Q: What does r²SCAN give for Ti3Zn3C (Fd-3m)?
A: The mean phonon frequency (Ti) is 227 cm-1, the mean phonon frequency (Zn) is 170 cm-1 and the mean phonon frequency (C) is 532 cm-1.

Q: What does r²SCAN give for K2Ge(IO3)6 (R-3)?
A: The mean phonon frequency (K) is 117 cm-1, the mean phonon frequency (Ge) is 264 cm-1, the mean phonon frequency (I) is 194 cm-1 and the mean phonon frequency (O) is 415 cm-1.

Task: estimate the r²SCAN result for CaPdIn2 (Cmcm).
Answer: mean phonon frequency (Ca) 150 cm-1, mean phonon frequency (Pd) 113 cm-1 and mean phonon frequency (In) 105 cm-1

Q: What does r²SCAN give for Sr2Cu3O5 (Cmmm)?
A: The mean phonon frequency (Sr) is 146 cm-1, the mean phonon frequency (Cu) is 218 cm-1 and the mean phonon frequency (O) is 371 cm-1.

Task: estimate the r²SCAN result for Cu2CdSiSe4 (I-42m).
Answer: mean phonon frequency (Cu) 115 cm-1, mean phonon frequency (Cd) 95 cm-1, mean phonon frequency (Si) 348 cm-1 and mean phonon frequency (Se) 159 cm-1

Task: estimate the r²SCAN+U result for CaLaCrTiO6 (Pc).
Answer: mean phonon frequency (Ca) 195 cm-1, mean phonon frequency (La) 130 cm-1, mean phonon frequency (Cr) 323 cm-1, mean phonon frequency (Ti) 323 cm-1 and mean phonon frequency (O) 415 cm-1

Task: estimate the r²SCAN+rVV10 result for HgBeTe2 (Pna2_1).
Answer: mean phonon frequency (Hg) 63 cm-1, mean phonon frequency (Be) 419 cm-1 and mean phonon frequency (Te) 115 cm-1

Task: estimate the r²SCAN result for Ba2CrN3 (P-1).
Answer: mean phonon frequency (Ba) 97 cm-1, mean phonon frequency (Cr) 380 cm-1 and mean phonon frequency (N) 443 cm-1